Task: estimate the r²SCAN+rVV10 result for a loss peak (mostly the O-H stretch of weakly hydrogen-bonded OH bonded to Si) in the infrared difference spectrum (after less before, reacting groups only, field normal to the surface, 20 cm-1 line width) of the step O-H* + HfCl4 → O-HfCl3* + HCl on α-quartz SiO2(10-10) covered with vicinal silanols at a density of 7.6 nm⁻² (cell area 1.3 nm²) (remark: not checked against measurements; the product may have lower forms).
Answer: loss of infrared intensity per cell, expressed as that of a single line of equal height 27 km/mol